amorphous InGaZnO4 with 6.9 OH per nm², surface O atom (bonded to Ga and In, and to In of the adsorbate; 0.5 Å below the adsorbate-free surface's top heavy atom) beside the adsorbed product of the step O-H* + In(acac)3 → O-In(acac)2* + Hacac, coverage 0.86 per nm² by PBEsol ΔSCF on r2SCAN+rVV10 geometries (remark: its lab check passed, but had no case like this; one small patch, and a learned potential made the glass; the surface is metastable, as it has a lower form; the product may have lower forms) => O 1s core-level binding energy (CLBE, from the surface's pre-adsorption vacuum level, aligned to one measured peak) 534.84 eV, O 1s binding energy shift relative to the substrate peak 0.19 eV